Calculations on Fe<sub>2</sub>Co<sub>3</sub>NiGe<sub>2</sub> (Pn-3m) with DFT (r2SCAN) yield a density of 8.77 g/cc, a ΔE vs. competing phases of 53 meV atom⁻¹, an E<sub>coh</sub> of 4.66 eV per atom and an electronic density of states at the Fermi level N(E<sub>F</sub>) of 0.38 per eV per atom.
Calculations on K3As (P63/mmc) with DFT (r2SCAN) yield a density of 2.15 g/cc, a ΔE vs. competing phases of -96 meV atom⁻¹ and an E<sub>coh</sub> of 1.82 eV per atom. When it is measured, the density is 2.14 g/cm³ (hexagonal, calculated from crystal structure).
With DFT (r2SCAN), we obtain for KLiNiP<sub>2</sub> (Cmcm) a density of 2.92 g/cc, a ΔE vs. competing phases of 54 meV atom⁻¹ and an E<sub>coh</sub> of 3.36 eV per atom.
With DFT (PBEsol), we obtain for Sr3Ag2H9 (P-3m1) a density of 4.80 g/cc and an electronic density of states at the Fermi level N(E<sub>F</sub>) of 0.21 per eV per atom.
Calculations on TlFe<sub>2</sub>F<sub>7</sub> (Pmc2<sub>1</sub>) with r²SCAN+U yield a density of 5.23 g/cc and a ΔE vs. competing phases of 0 meV atom⁻¹.
Calculations on CaAu<sub>2</sub>F<sub>12</sub> (P-4m2) with r²SCAN+rVV10 yield a density of 4.70 g/cc, a ΔE vs. competing phases of 34 meV atom⁻¹ and an E<sub>coh</sub> of 3.03 eV per atom.
Calculations on HgTe (Pm-3n) with r²SCAN+rVV10 yield a density of 6.24 g/cc, a ΔE vs. competing phases of 144 meV atom⁻¹, an E<sub>coh</sub> of 1.64 eV per atom and an electronic density of states at the Fermi level N(E<sub>F</sub>) of 0.01 per eV per atom. Experimentally, HgTe (F-43m) has a cohesive energy of 295 kJ/mol, or 1.53 eV per atom (heats of formation). Experimentally, HgTe (zincblende, F-43m) has a density of 8.12 g/cm³ (calculated from unit cell).
With DFT (r2SCAN), we obtain for MnCoPtAl (P4/nmm) a density of 10.68 g/cc, a ΔE vs. competing phases of 26 meV atom⁻¹, an E<sub>coh</sub> of 4.99 eV per atom and an electronic density of states at the Fermi level N(E<sub>F</sub>) of 0.23 per eV per atom.
With r²SCAN+rVV10, we obtain for Cs<sub>2</sub>Pt (P6<sub>3</sub>/mmc) a density of 7.08 g/cc and an E<sub>coh</sub> of 2.65 eV per atom.
Calculations on NiPt (R-3m) with DFT (r2SCAN) yield a density of 15.74 g/cc, a ΔE vs. competing phases of 20 meV atom⁻¹, an E<sub>coh</sub> of 5.28 eV per atom and an electronic density of states at the Fermi level N(E<sub>F</sub>) of 0.61 per eV per atom.
With r²SCAN+D3, we obtain for CaSc<sub>2</sub>TiS<sub>6</sub> (C2/m) a density of 2.78 g/cc and a ΔE vs. competing phases of 24 meV atom⁻¹.
With DFT (r2SCAN), we obtain for CuCoF<sub>6</sub> (Pnn2) a density of 4.62 g/cc, a ΔE vs. competing phases of 31 meV atom⁻¹ and an E<sub>coh</sub> of 3.62 eV per atom.
With DFT (r2SCAN), we obtain for Mg<sub>2</sub>PdPt (P4/mmm) a density of 9.35 g/cc, a ΔE vs. competing phases of 5 meV atom⁻¹, an E<sub>coh</sub> of 4.12 eV per atom and an electronic density of states at the Fermi level N(E<sub>F</sub>) of 0.21 per eV per atom.
With DFT (r2SCAN), we obtain for RbCr<sub>5</sub>Te<sub>2</sub>Se<sub>6</sub> (C2/m) a density of 5.36 g/cc, a ΔE vs. competing phases of 7 meV atom⁻¹ and an E<sub>coh</sub> of 3.56 eV per atom.
With DFT (r2SCAN), we obtain for CsAgC<sub>2</sub> (P4/mmm) a density of 3.61 g/cc, a ΔE vs. competing phases of 366 meV atom⁻¹ and an E<sub>coh</sub> of 4.37 eV per atom.
Calculations on YbPb (P4/mmm) with DFT (r2SCAN) yield a density of 11.15 g/cc, a ΔE vs. competing phases of -18 meV atom⁻¹, an E<sub>coh</sub> of 3.06 eV per atom and an electronic density of states at the Fermi level N(E<sub>F</sub>) of 0.65 per eV per atom.
With r²SCAN+rVV10, we obtain for MgGa2Te4 (R-3m) a density of 5.24 g/cc, a ΔE vs. competing phases of 24 meV atom⁻¹ and an E<sub>coh</sub> of 3.10 eV per atom.
With DFT (r2SCAN), we obtain for NiWN<sub>2</sub> (P6<sub>3</sub>/mmc) a density of 11.79 g/cc, a ΔE vs. competing phases of 30 meV atom⁻¹ and an E<sub>coh</sub> of 5.87 eV per atom.
With DFT (r2SCAN), we obtain for VMo<sub>2</sub>C<sub>2</sub> (Cmc2<sub>1</sub>) a density of 7.96 g/cc, a ΔE vs. competing phases of 18 meV atom⁻¹, an E<sub>coh</sub> of 6.54 eV per atom and an electronic density of states at the Fermi level N(E<sub>F</sub>) of 0.48 per eV per atom.
Calculations on Ru<sub>3</sub>As<sub>4</sub>Te<sub>2</sub> (P2<sub>1</sub>/c) with DFT (r2SCAN) yield a density of 8.39 g/cc, a ΔE vs. competing phases of 7 meV atom⁻¹ and an E<sub>coh</sub> of 4.34 eV per atom.
With r²SCAN+D4, we obtain for BOF (Pnma) a density of 2.39 g/cc and a ΔE vs. competing phases of 12 meV atom⁻¹.
With r²SCAN+U, we obtain for BaEr<sub>2</sub>CoO<sub>5</sub> (Immm) a density of 8.35 g/cc and a ΔE vs. competing phases of 17 meV atom⁻¹.
With r²SCAN+rVV10, we obtain for Na<sub>2</sub>Se (P4/nmm) a density of 2.88 g/cc, a ΔE vs. competing phases of 63 meV atom⁻¹ and an E<sub>coh</sub> of 2.85 eV per atom. When Na2Se (Fm-3m) is measured, the density is 2.5 g/cm³ and the cohesive energy is 2.72 eV per atom (heats of formation).
With r²SCAN+rVV10, we obtain for Rb<sub>2</sub>Ba<sub>2</sub>O<sub>3</sub> (C2/m) a density of 4.64 g/cc, a ΔE vs. competing phases of 45 meV atom⁻¹ and an E<sub>coh</sub> of 4.15 eV per atom.
With DFT (PBE), we obtain for beta-LiAlH<sub>4</sub> a density of 1.17 g/cc, a ΔE vs. competing phases of 22 meV atom⁻¹ and an E<sub>coh</sub> of 2.49 eV per atom. Experimentally, LiAlH4 (P21/c) has a cohesive energy of 1472.7 kJ/mol, or 2.5439 eV per atom (standard enthalpy of atomisation at 298 K). Experimentally, LiAlH4 (monoclinic, P21/c) has a density of 0.917 g/cm³.
Calculations on LiUF<sub>6</sub> (R-3) with r²SCAN+rVV10 yield a density of 5.62 g/cc, a ΔE vs. competing phases of -65 meV atom⁻¹ and an E<sub>coh</sub> of 5.32 eV per atom.
With DFT (PBE), we obtain for RbLi3BeO3 (Cmcm) a density of 3.14 g/cc, a ΔE vs. competing phases of 14 meV atom⁻¹ and an E<sub>coh</sub> of 4.26 eV per atom.
Calculations on BaCoAl<sub>8</sub> (Fm-3m) with DFT (PBE) yield a density of 3.36 g/cc, a ΔE vs. competing phases of 98 meV atom⁻¹, an E<sub>coh</sub> of 3.65 eV per atom and an electronic density of states at the Fermi level N(E<sub>F</sub>) of 0.22 per eV per atom.
With DFT (PBE), we obtain for Sr<sub>2</sub>AlTaO<sub>6</sub> (R-3) a density of 6.57 g/cc, a ΔE vs. competing phases of -26 meV atom⁻¹ and an E<sub>coh</sub> of 6.41 eV per atom.
With r²SCAN+rVV10, we obtain for Na5Li4Bi5S12 (P3m1) a density of 4.57 g/cc, a ΔE vs. competing phases of 50 meV atom⁻¹, an E<sub>coh</sub> of 3.36 eV per atom and an electronic density of states at the Fermi level N(E<sub>F</sub>) of 0.08 per eV per atom.
With DFT (r2SCAN), we obtain for K<sub>2</sub>Lu<sub>2</sub>MnO<sub>5</sub> (R3m) a density of 6.30 g/cc, a ΔE vs. competing phases of 33 meV atom⁻¹ and an E<sub>coh</sub> of 5.54 eV per atom.
With r²SCAN+U+rVV10, we obtain for MnTiI<sub>2</sub>Cl<sub>2</sub> (P-3m1) a density of 4.15 g/cc and a ΔE vs. competing phases of 36 meV atom⁻¹.